Computed values

Calculations on Ge5C3 (space group P-43m) (on the lattice of Si5C3) with DFT-PBEsol yield a B0 of 247 GPa.
Calculations on AgHg2GaS4 (space group Pmn21) with SCAN yield a mean atomic volume of 23.5 Å³ per atom.
With DFT-PBE, we obtain for tetragonal AlGaSb₂ (space group P-4m2) a calculated band gap of 0.37 eV.
Calculations on CaSeO4 (space group Cmcm) (on the lattice of CaSO4) with DFT-r2SCAN (remark: without LO-TO splitting) yield a highest-frequency Γ mode without LO–TO splitting of 946 cm^-1.